DFT results

formula & system & method & remark & result \\
\hline
Si(100)-(2×1):F with one F on each dimer atom & etch step (*Ge)2SiF2 + HF(g) → (*Ge)SiF3 + *GeH (HF breaking the Si-Ge back bond; once the site has reacted with 1 F2; Ge in place of two of the site's Si neighbours), surface area of 1.18 nm² per cell & transition-state theory on ωB97M-V//r²SCAN+rVV10 with a CCSD(T) cluster correction & r2SCAN+rVV10 missed its lab check on barriers & log10 of the rate of crossing the barrier in s⁻¹ (from the gas at 1 Torr, per free site, 25 °C) -19.0; log10 of the rate of crossing the barrier in s⁻¹ (from the gas at 1 Torr, per free site, 250 °C) -9.7; log10 of the rate of crossing the barrier in s⁻¹ (from the gas at 1 Torr, per free site, 600 °C) -4.7; log10 of the rate constant of crossing the barrier in s⁻¹ (from the adsorbed state, 25 °C) -13.9; log10 of the rate constant of crossing the barrier in s⁻¹ (from the adsorbed state, 250 °C) -2.7; log10 of the rate constant of crossing the barrier in s⁻¹ (from the adsorbed state, 600 °C) 3.2 \\
OH-functionalized amorphous SiO$_2$ at 4.1 OH/nm² & etch step (*O)SiF3 + CF4(g) → *OCF3 + SiF4(g) (CF4 breaking the last Si-O back bond; once the site has reacted with 2 HF), at the Si atom initially coordinated to three F at 1.56, 1.57 and 1.57 Å and one O at 1.60 Å, breaking the 1.60 Å bond, 1.45 nm² supercell & transition-state theory on HSE06-D3(BJ)//r²SCAN+rVV10 & r2SCAN+rVV10 missed its lab check on barriers; one patch of a glass that a learned potential made; one site of one small amorphous model; the surface is metastable, as it has a lower form & log10 of the rate of crossing the barrier in s⁻¹ (from the gas at 1 Torr, per free site, 25 °C) -46.9; log10 of the rate of crossing the barrier in s⁻¹ (from the gas at 1 Torr, per free site, 250 °C) -26.0; log10 of the rate of crossing the barrier in s⁻¹ (from the gas at 1 Torr, per free site, 600 °C) -14.7; log10 of the rate constant of crossing the barrier in s⁻¹ (from the adsorbed state, 25 °C) -38.8; log10 of the rate constant of crossing the barrier in s⁻¹ (from the adsorbed state, 250 °C) -17.1 \\
fully strained Si$_{0.5}$Ge$_{0.5}$(001)-(2×1) on the Si lattice, H-covered, in-plane strain −2.0% & reaction GeH4(g) + H* → GeH3* + H2(g) (exchange with a surface group; the molecule's Ge atom gives one of its own H atoms to the leaving group, and takes the surface's) at a surface Si atom, A = 2.36 nm² per surface cell & transition-state theory on RPBE//r²SCAN+rVV10 & not checked against measurements; a lower path may exist; one random arrangement of the alloy & log10 of the rate of crossing the barrier in s⁻¹ (from the gas at 1 Torr, per free site, 400 °C) -11.3; log10 of the rate of crossing the barrier in s⁻¹ (from the gas at 1 Torr, per free site, 600 °C) -7.5; log10 of the rate of crossing the barrier in s⁻¹ (from the gas at 1 Torr, per free site, 800 °C) -5.1; log10 of the rate of crossing the barrier in s⁻¹ (from the gas at 1 Torr, per free site, 1000 °C) -3.4 \\
clean TiO$_2$-terminated (001) surface of tetragonal SrTiO$_3$ & etch step CH3F(g) → CH3 (on 1 O) + F (on 1 Ti) (CH3F breaking its C-F bond), surface area of 1.21 nm² per cell & transition-state theory on rev-vdW-DF2//r²SCAN+rVV10 & not checked against measurements & log10 of the rate of crossing the barrier in s⁻¹ (from the gas at 1 Torr, per free site, 25 °C) -16.4; log10 of the rate of crossing the barrier in s⁻¹ (from the gas at 1 Torr, per free site, 250 °C) -8.6; log10 of the rate of crossing the barrier in s⁻¹ (from the gas at 1 Torr, per free site, 600 °C) -4.2; log10 of the rate constant of crossing the barrier in s⁻¹ (from the adsorbed state, 25 °C) -14.3; log10 of the rate constant of crossing the barrier in s⁻¹ (from the adsorbed state, 250 °C) -2.9; log10 of the rate constant of crossing the barrier in s⁻¹ (from the adsorbed state, 600 °C) 3.2 \\
2×1-reconstructed clean Ge(001) & reaction H2O(g) → OH* + H* (dissociative adsorption) at the two atoms of one dimer (bare Ge and bare Ge), A = 2.56 nm² per surface cell & transition-state theory on rev-vdW-DF2//r²SCAN+rVV10 & r2SCAN+rVV10 missed its lab check on barriers & log10 of the rate of crossing the barrier in s⁻¹ (from the gas at 1 Torr, per free site, 300 °C) -0.5; log10 of the rate of crossing the barrier in s⁻¹ (from the gas at 1 Torr, per free site, 400 °C) -0.1; log10 of the rate of crossing the barrier in s⁻¹ (from the gas at 1 Torr, per free site, 500 °C) 0.2; log10 of the rate constant of crossing the barrier in s⁻¹ (from the adsorbed state, 300 °C) 6.0; log10 of the rate constant of crossing the barrier in s⁻¹ (from the adsorbed state, 400 °C) 6.9; log10 of the rate constant of crossing the barrier in s⁻¹ (from the adsorbed state, 500 °C) 7.6 \\
β-Si3N4(0001) with 6.0 NH2 and 6.0 NH per nm² & reaction N-BCl2* + NH3 → N-BCl(NH2)* + HCl (co-reactant's ligand exchange; following N-H* + BCl3 → N-BCl2* + HCl; the grafted B is bonded to one NH of the surface), 1.50 nm² cell & transition-state theory on r²SCAN+rVV10 & this method missed its lab check on barriers; the products lie above the transition state & log10 of the rate of crossing the barrier in s⁻¹ (from the gas at 1 Torr, per free site, 400 °C) 4.6; log10 of the rate constant of crossing the barrier in s⁻¹ (from the adsorbed state, 100 °C) 8.6; log10 of the rate constant of crossing the barrier in s⁻¹ (from the adsorbed state, 200 °C) 9.5; log10 of the rate constant of crossing the barrier in s⁻¹ (from the adsorbed state, 300 °C) 10.2; log10 of the rate constant of crossing the barrier in s⁻¹ (from the adsorbed state, 400 °C) 10.6 \\
fivefold site on the (01$\bar{1}$2) surface of GaF$_3$ & ligand transfer F* + SiCl2(CH3)2 → Cl* + SiFCl(CH3)2, which hands Cl to a top Ga atom (originally bonded to 5 F), surface area of 2.01 nm² per cell & transition-state theory on rev-vdW-DF2//r²SCAN+rVV10 & r2SCAN+rVV10 missed its lab check on barriers & log10 of the rate of crossing the barrier in s⁻¹ (from the gas at 1 Torr, per free site, 150 °C) 4.0; log10 of the rate of crossing the barrier in s⁻¹ (from the gas at 1 Torr, per free site, 250 °C) 3.3; log10 of the rate of crossing the barrier in s⁻¹ (from the gas at 1 Torr, per free site, 350 °C) 2.8; log10 of the rate constant of crossing the barrier in s⁻¹ (from the adsorbed state, 150 °C) 6.6; log10 of the rate constant of crossing the barrier in s⁻¹ (from the adsorbed state, 250 °C) 7.7; log10 of the rate constant of crossing the barrier in s⁻¹ (from the adsorbed state, 350 °C) 8.5 \\
hydroxylated α-Al2O3(0001), with 15.3 bridging OH per nm² & reaction O-SiMe3* + NH3 → O-H* + SiMe3(NH2) (inhibitor's displacement; following O-H* + SiMe3(NMe2) → O-SiMe3* + HNMe2; the grafted Si is bonded to one O of the surface), 1.37 nm² cell & transition-state theory on rev-vdW-DF2//r²SCAN+rVV10 & not checked against measurements & log10 of the rate of crossing the barrier in s⁻¹ (from the gas at 1 Torr, per free site, 100 °C) -21.4; log10 of the rate of crossing the barrier in s⁻¹ (from the gas at 1 Torr, per free site, 200 °C) -16.5; log10 of the rate of crossing the barrier in s⁻¹ (from the gas at 1 Torr, per free site, 300 °C) -13.3; log10 of the rate of crossing the barrier in s⁻¹ (from the gas at 1 Torr, per free site, 400 °C) -11.1; log10 of the rate constant of crossing the barrier in s⁻¹ (from the adsorbed state, 100 °C) -16.7; log10 of the rate constant of crossing the barrier in s⁻¹ (from the adsorbed state, 200 °C) -10.7 \\